Simulation summary

dissociation of adsorbed CH₃CH₂I into adsorbed CH₃CHI and H on Br-precovered Mo(110) (5.3 Br atoms per nm²), slab area 1.12 × 10⁻¹⁴ cm² per cell by rev-vdW-DF2 (remark: this method missed its lab check on clean surfaces' barriers; the layer rearranges into a higher form than its reference, and a lower one may exist; the path may rise further; any barrier to entering the layer is left out; only an estimate, as no saddle converged; further bonds break past the saddle; the top lies below the separated reactants or products) → energy of the transition state relative to the gas-phase reactant -0.60 eV
dissociation of adsorbed AlH₃(N(CH₃)₃) into adsorbed AlH₃ and adsorbed N(CH₃)₃ on Ru(0001) with 9.8 O nm⁻² preadsorbed, slab area 1.02 × 10⁻¹⁴ cm² per cell by r2SCAN+rVV10//rev-vdW-DF2 (remark: the same calculation in rev-vdW-DF2 missed its lab check on clean surfaces' barriers; the barrier may be too high, as the path starts above the reactants' lowest state; any barrier to entering the layer is left out) → energy of the transition state relative to the gas-phase reactant -2.52 eV